Calculations on IrBO₃ in R-3c, No. 167 with LAK yield a calculated minimum direct energy gap of 2.307 eV.
Calculations on Bi₂O₂Se (bismuth oxyselenide) in I4/mmm, No. 139 (ε = +1.5% along [100], all other strain components zero) with OFR2 yield a calculated minimum direct energy gap of 1.308 eV.
Calculations on ScBi₃Se₄Te₂ in Cm, No. 8 with M11-L yield a calculated minimum direct energy gap of 1.355 eV.
With r²SCAN+rVV10, we obtain for C₂H₆Zn in P2₁/c, No. 14 (at 2 GPa) a calculated minimum direct energy gap of 4.609 eV.
Calculations on PSe₂ in C2, No. 5 with LDA yield a calculated minimum direct energy gap of 1.434 eV.
Calculations on AuZnI₃ in C2/m, No. 12 (lattice fixed to that of InZnI₃) with evGW0@r²SCAN (remark: doubtful: a control may not isolate what it is meant to, or may not be quite as described) yield a calculated minimum direct energy gap of 4.165 eV and a median optical transition energy E_med of 8.014 eV.
Calculations on PH3 in Ama2 with sX-LDA yield a calculated minimum direct energy gap of 4.864 eV.
With TASK, we obtain for CsKPdSe₂ in Imm2, No. 44 a calculated minimum direct energy gap of 1.806 eV.